Computed values

Calculations on Cu$_\text{Ti}$ in TiSi in Pnma, #62 with LAK + defect scattering theory (remark: not checked against measurements; only the initial slope, as a whole at.% may add far less) yield an isotropic average of the dilute-limit defect resistivity per at.% of 122 μΩ cm per at.%. With LAK ΔSCF on r2SCAN geometries, we obtain for an added Cl atom (bonded to 3 Mo at 2.44 to 2.62 Å; 2.0 Å into the amorphous SiO2 from the electrode's outer plane) at Cl on O's site (2.0 Å into the amorphous SiO2 from the electrode's outer plane) in a stack of amorphous SiO2 between Mo(110) electrodes with 1.8 more O per nm² (remark: atoms' shifts narrowly missed their lab check; one small model of the interface; the stack has a lower, rebuilt form; includes a wider rearrangement of the stack; atoms move off their sites; the oxide's binding energies are probably too high) a Cl 2p3/2 XPS peak position in binding energy (E$_{F}$ = 0, calibrated to one measured peak) of 198.92 eV. Calculations on the etch step (*O)3Zr(OH) + HF(g) + H2O(g) → (*O)3ZrF + H2O(g) + H2O(g) (HF replacing OH, with H2O as the proton's relay; Zr in place of the reacting Si atom) on α-cristobalite SiO$_{2}$(101) at a single-silanol coverage of 4.9 groups/nm² (1.63 nm² cell) with HSE06-D3(BJ)//r2SCAN+rVV10 with a CCSD(T) cluster correction (remark: not checked against measurements; a lower adsorbed state, with the proton already passed, may exist) yield a coadsorption energy E$_{coads}$ of both reactant molecules (negative = bound) of -1.22 eV. Calculations on the reaction SiBrI3* → SiI3* + Br* on Si-terminated C54-TiSi2(111) with RPBE//rev-vdW-DF2 (remark: not checked against measurements) yield a reaction energy at infinite separation of the adsorbed species of -0.85 eV. Calculations on Li$_\text{Si}$ in WSi$_{2}$ in I4/mmm, #139 (rich limits set by the pure elements or spontaneous vacancies, ignoring other compounds) with r2SCAN meta-GGA (remark: not checked against measurements; may not be converged with the cell's size) yield a heat of solution of bulk lithium at the W-rich limit of 0.22 eV and a heat of solution of bulk lithium at the Si-rich limit of 0.69 eV. Calculations on the gas-phase reaction CH3C(CH2)NCH2 → CH2CNCH2 + CH3 with r2SCAN+rVV10//PBE0-D3(BJ) (remark: not checked against measurements) yield a reaction enthalpy at 298 K of 317.6 kJ/mol. With r2SCAN meta-GGA, we obtain for a Zn atom (bonded to 4 O; 3.19 Å from the defect) at interstitial H (charge -1; as H on metal; nearest metals In at 1.8 Å, In at 2.8 Å, Ga at 3.0 Å, Zn at 3.2 Å and In at 3.3 Å) in low-density non-crystalline InGaZnO$_{4}$ (mass density 5.24 g/cm³) (remark: not checked against measurements; a learned potential made the glass; usually not the lowest form at this charge; includes a lasting rearrangement of the glass; without the cell's charged background, about 0.2 eV higher per unit of positive charge; with the core hole its sign may differ) an initial-state Zn 1s core-level binding energy shift relative to the Zn average in the defect-free film of 0.15 eV and an initial-state contribution to the Zn 1s binding energy shift, referenced to the same atom with no defect present of 0.11 eV. Calculations on technetium replacing gallium in beta-Ga2O3 (Ga site surrounded by 6 O atoms averaging 2.00 Å away, m_tot(q = +1) = 3 μB, m_tot(q = 0) = 2 μB) with HISS (remark: the host also self-traps holes; such values missed their lab check) yield a vertical emission energy for radiative capture of a hole by the defect in charge state 0 of 3.10 eV and an E$_{abs}$ for hole photoemission to the valence band from q = +1 (vertical) of 4.96 eV.